Simulation summary

A surface C atom (bonded to 3 H, and to C of the adsorbate; 1.0 Å below the adsorbate-free surface's top heavy atom) beside reacted tBuCOOH (turned into C6H13O2 (with CH3 from the slab, on Si)) on a-SiO₂ carrying 2.1 trimethylsilyloxy groups and 2.1 OH per square nanometre (coverage 0.69 per nm²) was studied in r2SCAN ΔSCF on r2SCAN+rVV10 geometries (remark: its lab check passed, but had no case like this; one small patch, and a learned potential made the glass; the surface is metastable, as it has a lower form; other products may be lower), where its C 1s core-level binding energy (CLBE, from the surface's pre-adsorption vacuum level, aligned to one measured peak) equals 289.26 eV. A C atom (bonded to 3 H and C; one of 2 alike) of intact adsorbed iPrOH on clean (001)-oriented monoclinic HfO₂ surface (coverage 0.95 per nm²) was studied in HSE06 ΔSCF on r2SCAN+rVV10 geometries (remark: its lab check passed, but had no case like this; the surface is metastable, as it has a lower form; at best metastable, as a reacted form is lower; a bond of the surface opens), where its C 1s core-level binding energy (CLBE, from the surface's pre-adsorption vacuum level, aligned to one measured peak) equals 290.68 eV.